r²SCAN+rVV10//rev-vdW-DF2 predicts that the reaction Ru(acac)2(CO)2* → Ru(acac)(CO)2* + acac* on Ru(0001) precovered with 5.0 O per nm² (1.59 nm² cell, acac: acetylacetonate) (remark: the same calculation in rev-vdW-DF2 missed its lab check on clean surfaces' barriers; a lower path may have been missed; DFT didn't follow the whole path) has an Ea from the adsorbed reactant of 0.76 eV. optB88-vdW//rev-vdW-DF2 gives the reaction Sc(N(CH3)2)2* → Sc(CH3NCH2)(N(CH3)2)* + H* on Sc/Si-terminated ScSi(010) (axes c < a < b) (remark: the same calculation in rev-vdW-DF2 missed its lab check; the barrier may be too low, as DFT didn't follow the whole path) an Ea from the adsorbed reactant of 0.55 eV. rev-vdW-DF2 predicts that the reaction OC(O)CHCO* → CHC(O)O* + CO* on Rh(100) (remark: this method missed its lab check) has an Ea from the adsorbed reactant of 0.88 eV. rev-vdW-DF2 gives the surface reaction CH3NHCCH* → CH3NCCH* + H* over θ-CuAl2(101) (Al/Cu termination) (remark: this method missed its lab check; the surface itself rearranges) an Ea from the adsorbed reactant of 1.33 eV and an energy of the activated complex relative to the reactant in the gas phase of -1.32 eV.